Calculated properties

A Mn-on-Fe substitution (Mn_Fe) in tavorite-type FeSO4F [C2/c, #15] (sublattice concentration 1/4) was studied in LDA+U (remark: not the ground state), where its net spin magnetisation per cell equals 19 μB and its highest spin moment of any atom equals 4.197 μB.